Simulation summary

H3NaO3Zn [P42bc, no. 106], (110) surface, 7.6-Å-thick slab | PBEsol+D3(BJ) | electron affinity (EA): 3.04 eV
Sr3PbTe4 [P4/mmm], (110) surface, 13.1 Å film | HSE06 | electron affinity (EA): 2.72 eV
CdHg2Se5Zn2 [R3m, no. 160], (11-20) surface, 4.2-Å-thick slab | PBEsol | electron affinity (EA): 3.94 eV
BrEu2H3 [P-3m1, no. 164], (11-20) surface, 4.0-Å-thick slab | PBEsol | electron affinity (EA): 2.10 eV
Cu2S5Sr2U [C2/m, no. 12], (010) surface, 7.8-Å-thick slab | PBEsol | electron affinity (EA): 3.76 eV
Bi2I2SSe, two-dimensional crystal | r²SCAN (remark: doubtful) | electron affinity (EA): 4.42 eV
RbSr2BiO5 [Immm], (100) surface, 8.5 Å film | r²SCAN | electron affinity (EA): 2.79 eV
FeC6Sn2N6 [P-3], sheet, 1 layer | revTPSS | electron affinity (EA): 1.62 eV
AlGa2P3 [Cc, no. 9], (010) surface, 5.8-Å-thick slab | TASK | electron affinity (EA): 4.57 eV
F6In2Zr [C2/m, no. 12], (010) surface, 15.5-Å-thick slab | BEEF-vdW | electron affinity (EA): 3.50 eV
MgSnSb2 [I-42d], (110) surface, 9.2 Å film | HSE06 | electron affinity (EA): 4.26 eV
Ge2STe [P21/m], (100) surface, 17.3 Å film | HSEsol+SOC | electron affinity (EA): 3.50 eV
Br6NaRb2Rh, (10-10)-oriented slab, around 13 Å in thickness, indices relative to the ordered structure's axes, outermost Rb exchanged for Cs | sX-LDA | electron affinity (EA): 3.38 eV
CuAlSSe [Cc], (010) surface, 11.5 Å film | HSE06 | electron affinity (EA): 3.43 eV
AgBr4ClPb2 [C2/m, no. 12], (100) surface, 17.8-Å-thick slab | PBEsol | electron affinity (EA): 4.42 eV
ClF2Na [R-3m, no. 166], (10-10) surface, 6.5-Å-thick slab | HSE06 | electron affinity (EA): 4.25 eV
Ca3SnSe4 [P4/mmm], (110) surface, 14.7 Å film | HSE03 | electron affinity (EA): 2.97 eV
CdInSSb [R3m, no. 160], (11-20) surface, 6.6-Å-thick slab | HSE06 | electron affinity (EA): 3.73 eV
tetragonal perovskite cesium strontium chloride, (100) surface, 7.8-Å-thick slab | PBEsol+D4+SOC | electron affinity (EA): 1.83 eV
GaRhSe3, neutral point defect V_Rh in a sheet, 20-atom host supercell | r²SCAN (remark: doubtful) | electron affinity (EA): 5.58 eV
AuBiMgTe3 [P21/m, no. 11], (110) surface, 7.8-Å-thick slab | optB86b-vdW | electron affinity (EA): 4.03 eV
AsGaIn2P2 [Cm, no. 8], (010) surface, 10.2-Å-thick slab | r²SCAN | electron affinity (EA): 4.02 eV
Fr2NbSeBr5 [I4mm], (100) surface, 15.1 Å film | HSE06 | electron affinity (EA): 4.31 eV
CdSSeZn [Pmn21, no. 31], (100) surface, 8.1-Å-thick slab | HISS | electron affinity (EA): 3.59 eV
Hg2ZnTe3 [I-4m2], (100) surface, 11.2 Å film | HSE06 | electron affinity (EA): 4.03 eV
Ca3Ga2O6 [I4/mmm, no. 139], (101) surface, 3.7-Å-thick slab | PBEsol | electron affinity (EA): 3.46 eV
BeCdSe2 [Pmc21], (010) surface, 7.0 Å film | r²SCAN | electron affinity (EA): 3.36 eV
HfS2Se2Zr [Cm, no. 8], two-dimensional crystal, 1 layer thick | HSE06+D3 | electron affinity (EA): 4.91 eV
CuMgP [P63mc, no. 186], (11-20) surface, 7.9-Å-thick slab | r²SCAN | electron affinity (EA): 2.95 eV
GeK2MgS4 [C2, no. 5], (100) surface, 7.1-Å-thick slab | r2SCAN+D3(BJ) | electron affinity (EA): 1.57 eV
Cd2S2TeZn [P3m1, no. 156], (11-20) surface, 8.3-Å-thick slab | r²SCAN | electron affinity (EA): 3.92 eV
Ga2Al3As5 [Cm], (010) surface, 6.0 Å film | PBEsol | electron affinity (EA): 5.04 eV